First-principles data

r2SCAN on r2SCAN+rVV10 geometries run on clean rutile TiO₂(110) surface, surface Ti atom (bonded to 5 O, and to N of the adsorbate; 1.0 Å below the adsorbate-free surface's top heavy atom) beside the adsorbed product of the step NH3 → NH2* + H* (NH3 dissociates at a bond to H), surface coverage 0.87 nm⁻² (remark: the product may have lower forms) finished: Bader charge of Ti (ground state) = 2.29 e